We ran r2SCAN+U on a (1 1 -1) slab of VSrO3 (P21/m) (O-terminated, with 2 O beneath) and found that its computed band gap energy at the crystal face is 1.13 eV.
When a (1 0 0) slab of AlInMnTe4 (I-4) (terminated by half a layer of Te, with MnInAl beneath) is calculated with r2SCAN+rVV10, the computed band gap energy at the crystal face is 0.88 eV.
When a (1 1 0) slab of Heusler CrRu2Ge (CrRu2Ge-terminated, with CrRu2Ge beneath) is calculated with DFT-r2SCAN, the computed band gap energy at the crystal face is 0.00 eV.
We ran DFT-r2SCAN on a (1 1 0) slab of V2Mg2SrO8 (I41cd) (terminated by half a layer of O, with O (out of MgV2O4), MgV2O3 (out of MgV2O4), half a layer of O and O beneath) and found that its computed band gap energy at the crystal face is 2.39 eV.
When the (10-1) surface of FeMo2S4 (C2/c) (ending in 2 S over S) is calculated with DFT-r2SCAN, the computed band gap energy at the crystal face is 0.30 eV.
We ran DFT-r2SCAN on a (1 0 0) slab of orthorhombic Gd2Si2O7 (Pnma) (terminated by 2 O, with Si beneath) and found that its computed band gap energy at the crystal face is 4.20 eV.
We ran DFT-r2SCAN on a (10-14) slab of ordered CaSe0.5S0.5 (R-3m) (Ca2SeS-terminated, with Ca2SeS beneath) and found that its computed band gap energy at the crystal face is 2.55 eV.
We ran r2SCAN+U on the (110) surface of Sr3Fe2O5 (Cmmm) (ending in half a plane of Sr over O, Sr and O) and found that its computed band gap energy at the crystal face is 1.44 eV.
When a (11-20) slab of IrAgF6 (R-3) (F-terminated, with F beneath) is calculated with DFT-r2SCAN, the computed band gap energy at the crystal face is 0.25 eV.
When the (001) surface of Cs2TeO4 (Pnma) (ending in Cs over 2 O) is calculated with DFT-r2SCAN, the computed band gap energy at the crystal face is 3.75 eV.
We ran r2SCAN+U on a (1 1 0) slab of normal spinel Ga2MnO4 (terminated by half a layer of Ga, with O beneath) and found that its computed band gap energy at the crystal face is 0.65 eV.
We ran r2SCAN+rVV10 on a (1 1 -1) slab of patrónite (VS4) (terminated by 2 S, with S beneath) and found that its computed band gap energy at the crystal face is 1.37 eV.
When a (0001) slab of PdBaTe (P63/mmc) (terminated by half a layer of Ba, with PdTe beneath) is calculated with r2SCAN+rVV10 (remark: The ionisation energy lies outside the usual range, so it may be wrong), the computed band gap energy at the crystal face is 0.00 eV.
When a (3 1 1) slab of SrTiP2O8 (C2/c) (terminated by half a layer of O, with half a layer of O and O beneath) is calculated with DFT-r2SCAN, the computed band gap energy at the crystal face is 2.52 eV.
When a (1 1 0) slab of VLa3O6 (Cmc21) (O-terminated, with La, O and V beneath) is calculated with r2SCAN+U, the computed band gap energy at the crystal face is 1.05 eV.
We ran DFT-r2SCAN on a (1 1 0) slab of Ti2Ba3O7 (Fmm2) (terminated by half a layer of O, with BaO, half a layer of O and Ti beneath) and found that its computed band gap energy at the crystal face is 2.77 eV.